Simulation summary

Crystal, Symmetry, System, Method, Surface energy [J/m²]
monoclinic Bi4InS7 (100) surface, "Cm, no. 8", -, r²SCAN+rVV10, 0.33
trigonal cuprous phosphate (Cu3PO4), "P-3m1, no. 164", (0001) slab, r2SCAN meta-GGA, 0.18
RuRh4, R-3m, (0001) surface, r2SCAN meta-GGA, 2.17
trigonal I3Os2Th4 (0001) surface, "P-3m1, no. 164", -, r²SCAN+rVV10, 0.13